Computed values

Q: What does r2SCAN+rVV10 give for orthorhombic AlBe7AsTe7 in Pmm2?
A: The bulk modulus is 63 GPa.

Q: What does r2SCAN+rVV10 give for rhombohedral Bi2K6O in R-3?
A: The density is 3.64 g/cm³, the energy above competing phases is 94 meV/atom and the cohesive energy is 2.18 eV/atom.

Q: What does DFT-r2SCAN give for cubic Ir2HfMg in Fm-3m?
A: The magnetic moment is 0.00 μB per atom.

Task: estimate the DFT-r2SCAN result for Rb2TlSbO3 in P213.
Answer: bulk modulus 23 GPa

Task: estimate the DFT-r2SCAN result for BaTeO3 in P21/m.
Answer: magnetic moment 0.00 μB per atom

Q: What does DFT-r2SCAN give for tetragonal Ni17Ti6Ge7 in I4mm?
A: The shear modulus is 84 GPa and the Young's modulus is 221 GPa.

Task: estimate the DFT-r2SCAN result for NaLi3Rh2O6 in C2/m (remark: the magnetic order is undecided).
Answer: largest atomic moment 0.52 μB, magnetisation 0.20 T, size of the spin polarisation at Fermi level 100 % and lead of parallel spins over the best other order 4 meV per magnetic atom

Task: estimate the DFT-r2SCAN result for the (10-1) surface plane of monoclinic Ni2Sr2GeP in P21 (ISPIN = 1).
Answer: surface energy 0.98 J/m²

Q: What does DFT-r2SCAN give for rhombohedral Al7Fe6 in R-3m?
A: The largest atomic moment is 2.48 μB, the magnetisation is 0.00 T, the size of the spin polarisation at Fermi level is 0.00 % and the lead of parallel spins over the best other order is -35 meV per magnetic atom.

Task: estimate the DFT-r2SCAN result for rhombohedral Zr2ScLiN4 in R-3m.
Answer: bulk modulus 153 GPa

Q: What does DFT-r2SCAN give for the neutral Ni vacancy (V_Ni) in orthorhombic Ni3Co7 in Amm2?
A: The change of the net moment by a vacancy is -0.30 μB.

Task: estimate the r2SCAN+rVV10 result for InSb3S6 in Cmc21.
Answer: depth of the self-trapped hole's level 0.61 eV and hole self-trapping energy 0.19 eV

Q: What does r2SCAN+rVV10 give for trigonal In3Ni6RbSb2 in P-3m1?
A: The formation energy is -0.17 eV per atom.

Q: What does DFT-r2SCAN give for Ti2FePd in Fm-3m?
A: The formation energy is -0.30 eV per atom.

Q: What does DFT-HSE06 give for orthorhombic CuNdLi2OTeS in Pmmn (remark: 4f levels left out)?
A: The theoretical least direct gap is 2.74 eV.

Q: What does the study of a defect (r2SCAN, against HSE06's band edges) give for Zn on As's site in TaAsO4 in Pna21?
A: The defect's formation energy in mid-gap, under the growth that favours it is 0.70 eV.

Q: What does derived from HSE06, and from the study of a defect (r2SCAN, against HSE06's band edges) give for interstitial H in NaGaSiO4 in R3?
A: The formation energy of H⁺ at hydrogen's donor level is 2.11 eV.

Task: estimate the HSE06+D3 result for orthorhombic Ca2NaNTe in Imma.
Answer: theoretical band gap 1.29 eV

Task: estimate the DFT-HSE06 result for Sr3ZrSi2O9 in P21/c.
Answer: theoretical band gap 6.31 eV

Q: What does DFT-r2SCAN give for the (101) surface of Zn2PdO3 in P42/mmc?
A: The surface energy is 1.24 J/m².

Q: What does DFT-r2SCAN give for tetragonal ThLiNH2 in P4/mmm?
A: The formation energy is -0.89 eV per atom.

Q: What does an optimally tuned hybrid (PBE-based, with a spin-orbit correction) give for LiTlCuInS4 in I-4?
A: The theoretical excess of the least direct gap over the band gap, by the optimally tuned hybrid is 0.00 eV.

Task: estimate the r2SCAN+U result for the (010) surface plane of triclinic Mn8Ca7Si17O48 in P1.
Answer: surface energy 0.94 J/m²

Q: What does DFT-HSE06 give for tetragonal CdBi2O4 in I4/mmm?
A: The least vertical distance from the electrons' band to the next, near its edge, in HSE06, up to 5 eV is 2.72 eV.